Simulation summary

Calculations on a suspended 1.92 nm diameter [111]-oriented nanowire of intermetallic NiAl (Pm-3m) (wire stoichiometry Al61Ni61, 122 atoms in the 1D unit cell) with DFT-r2SCAN yield a mean change in bond length on relaxing from the ideal cut of -0.7 % and a largest distance between nuclei across the wire of 18.4 Å.